{"compound": "ZnCdMg2O4", "space_group": "P4/mmm, #123", "system": "(100)-plane biaxial strain: -0.5%", "method": "PBE", "wavenumber of the lowest-lying optical phonon at the Brillouin zone centre (negative if imaginary) [cm^-1]": 108.9}
{"compound": "ScInN2", "space_group": "P3m1, #156", "system": "same cell size and shape as InGaN2", "method": "PBEsol", "wavenumber of the lowest-lying optical phonon at the Brillouin zone centre (negative if imaginary) [cm^-1]": 91.69}
{"compound": "Sn2Si6C7Ge", "space_group": "P3m1, #156", "method": "MACE-MPA-0 (machine-learned potential)", "wavenumber of the lowest-lying optical phonon at the Brillouin zone centre (negative if imaginary) [cm^-1]": 39.89}
{"compound": "LiAu", "space_group": "P63/mmc, #194", "system": "same cell size and shape as AuSn", "method": "PET-OMat-S (machine-learned potential)", "wavenumber of the lowest-lying optical phonon at the Brillouin zone centre (negative if imaginary) [cm^-1]": 67.77}
{"compound": "Bi2Te2Se", "system": "2D slab", "method": "MACE-MPA-0 (machine-learned potential)", "wavenumber of the lowest-lying optical phonon at the Brillouin zone centre (negative if imaginary) [cm^-1]": 35.48}
{"compound": "CrLi2O2", "space_group": "P-3m1, #164", "method": "MACE-MPA-0 (machine-learned potential)", "wavenumber of the lowest-lying optical phonon at the Brillouin zone centre (negative if imaginary) [cm^-1]": -148.1}
{"compound": "L12 AgCu3", "space_group": "Pm-3m, #221", "system": "(001)-plane biaxial strain: +1%", "method": "AM05", "wavenumber of the lowest-lying optical phonon at the Brillouin zone centre (negative if imaginary) [cm^-1]": 123.8}
{"compound": "ZnMg3O4", "space_group": "P4/mmm, #123", "system": "at p = 2.5 GPa", "method": "PBEsol", "wavenumber of the lowest-lying optical phonon at the Brillouin zone centre (negative if imaginary) [cm^-1]": 147.0}
{"compound": "MnPtAs", "space_group": "F-43m", "method": "PBE", "wavenumber of the lowest-lying optical phonon at the Brillouin zone centre (negative if imaginary) [cm^-1]": 163.7}
{"compound": "MoS2", "system": "2D slab, +1.6% in-plane uniaxial strain perpendicular to the shortest lattice vector", "method": "PBE", "wavenumber of the lowest-lying optical phonon at the Brillouin zone centre (negative if imaginary) [cm^-1]": 272.7}
{"compound": "wurtzite CdSe", "space_group": "P63mc", "system": "+1% uniaxial strain along [0001]", "method": "PET-OMAD-S+D3(BJ) (machine-learned potential)", "wavenumber of the lowest-lying optical phonon at the Brillouin zone centre (negative if imaginary) [cm^-1]": 29.09}
{"compound": "MoWS4", "space_group": "P-6m2, #187", "system": "ε_[11-20] = +1.2%, uniaxial", "method": "PBE+D3(BJ)", "wavenumber of the lowest-lying optical phonon at the Brillouin zone centre (negative if imaginary) [cm^-1]": 32.87, "average ε∞": 12.23, "n_avg (long-wavelength limit, mean over directions)": 3.498}
{"compound": "WMoTe4", "space_group": "P-6m2", "system": "+1.5% biaxial strain in the (0001) plane", "method": "optB88-vdW", "wavenumber of the lowest-lying optical phonon at the Brillouin zone centre (negative if imaginary) [cm^-1]": 19.36}
{"compound": "β-InSe", "space_group": "P63/mmc, #194", "system": "(0001)-plane biaxial strain: +1.6%", "method": "PBE+D3(BJ)", "wavenumber of the lowest-lying optical phonon at the Brillouin zone centre (negative if imaginary) [cm^-1]": 16.73}
{"compound": "Al5Ni", "space_group": "C2/m, #12", "method": "EAM (force field)", "wavenumber of the lowest-lying optical phonon at the Brillouin zone centre (negative if imaginary) [cm^-1]": 102.5}
{"compound": "GaSc2N3", "space_group": "Immm, #71", "method": "PBEsol", "remark": "doubtful", "wavenumber of the lowest-lying optical phonon at the Brillouin zone centre (negative if imaginary) [cm^-1]": 98.75}